crystal  symmetry  theory  r²SCAN-calculated overall uniaxial share of spin polarisation at the conduction band edge [%]  valley splitting Δv of the valence band edge at the r²SCAN level [meV]
Hf2GaSr2N5  P3m1  r2SCAN with spin-orbit coupling  37  0.000